First-principles data

CdZn6O7 [Imm2], +0.8% (010) biaxial strain | DFT-PBEsol | length of lattice vector a: 3.287 Å | b: 22.85 Å | cell parameter along the c axis: 4.650 Å | density ρ: 5.864 g/cm³ | ⟨d_NN⟩: 1.991 Å | d_min(O–first shell): 1.967 Å
wurtzite HgS [P63mc], -3.6% uniaxial strain along [11-20] | PET-MAD-S 1.6 (machine-learned potential) | lowest ω_opt(Γ) (< 0 if imaginary): 23.15 1/cm
rhodochrosite (manganese(II) carbonate) [R-3c] | CHGNet 0.3.0 (machine-learned potential) | B_0: 67 GPa [experiment: bulk modulus 107 GPa]
fluorite titania [Fm-3m] | DFT-PBEsol | energy relative to the P21/c phase: 229.2 meV per atom
CaH4ZnO4, 2D sheet, under an in-plane biaxial strain of +1% | rev-vdW-DF2 | computed smallest valence-to-conduction band gap at the same k-point: 3.406 eV
Ba2ZrPbO6 [P4/mmm] | DFT-PBEsol | cell volume per atom: 15.1 Å^3/atom
Ag4TiSe2S2 [P-421m] | DFT-PBEsol | length of lattice vector a: 5.985 Å | cell parameter along the c axis: 11.18 Å | density ρ: 5.818 g/cm³ | ⟨d_NN⟩: 2.434 Å
CoNi2Si6 [P-3m1], +1.2% uniaxial strain along [0001] | DFT-PBEsol | cell volume per atom: 12.8 Å^3/atom
ordered Ga0.75Al0.25As [P3m1], +1% (0001) biaxial strain | DFT-PBEsol | computed E_g: 0.54 eV [experiment: Ga0.75Al0.25As (alloy, F-43m): band gap 1.81 eV (film, 300 K, direct, reflectivity)]
MoN [P63/mmc] | DFT-PBEsol | formation energy: -0.60 eV/atom [experiment: MoN (phase not stated): formation enthalpy -17 kcal/mol]
Ge2Si [P-3m1] | DFT-PBEsol | length of lattice vector a: 3.960 Å | cell parameter along the c axis: 9.689 Å | density ρ: 4.374 g/cm³ | ⟨d_NN⟩: 2.402 Å
InGa2N3 [P3m1] | DFT-PBEsol | elastic modulus C33: 345.9 GPa | elastic modulus C44: 65.92 GPa | isotropic Poisson ratio (VRH): 0.290 | empirically predicted hardness H_V: 12.03 GPa | longitudinal sound velocity v_l (polycrystalline): 6.463 km/s | polycrystalline transverse sound velocity: 3.514 km/s